Computed values

compound  space group  case  theory  result
Nb2Cu (101) surface  I4/mcm  3.8 Å film  HSE06  calculated band gap 0.00 eV
In2AlN3  R3  C(N) (site 2 of 4), 1 in 24  r²SCAN+D4  net magnetic moment of the simulation cell (spin only) 1 Bohr magnetons; largest atomic spin magnetic moment 0.328 Bohr magnetons